Computed values

Crystal  Space group  Functional  Result
BiB₃S₆  P1  r²SCAN shifted to the HSE06 gap + spin-orbit coupling  refractive index at 589 nm (at 15° from b) 3.18; refractive index at 589 nm (at 30° from c) 3.52; refractive index at 589 nm (at 34° from a) 3.77
sodium ferrite (NaFeO₂)  Pna2₁  r²SCAN+U shifted to the HSE06 gap  refractive index at 589 nm (along a) 1.90; refractive index at 589 nm (along b) 1.87; refractive index at 589 nm (along c) 1.88